First-principles data

crystal  symmetry  case  method  remark  result
Cu2O(100) with a bridging OH density of 5.6 nm⁻², as a model of the native oxide on Cu  -  bis(tert-butylimido)bis(dimethylamido)molybdenum adsorbed, simulation cell cross-section 1.43 nm²  r2SCAN+rVV10  -  minimum interatomic distance between N of the adsorbed molecule and H of the substrate surface 1.93 angstrom; net molecular charge in the adsorbed state (Bader partitioning) 0.04 e
wurtzite gallium nitride  P63mc, hexagonal  Ru incorporated on the Ga sublattice (Ru_{Ga})  r2SCAN with HSE06 band edges  a further charge may be stable  lowest charge state that is stable 0.00 e
low quartz (silica)  -  interstitial Si (Si_{i}), charge +1, spin 1/2, about C1 symmetry, nucleus: O with 3 Si at 1.74 to 1.85 Å, 1.85 Å from the atom with the most spin  r2SCAN on HSE06 geometries  the state is in doubt  e²qQ/h for ¹⁷O 5.67 MHz; atomic spin population (Voronoi partitioning) 0.034 electrons
(2×1) reconstruction of clean Si(001)  -  band of the twist of GeH2 bonded to Ge and Si (one mode per cell) at the reacting site after the step Ge2H6(g) → Ge2H5* + H* (at neighbouring atoms of two dimers in one row (bare Si and bare Si)), supercell cross-section 2.4 nm²  rev-vdW-DF2  the product may have lower forms  wave number (harmonic) 584 1/cm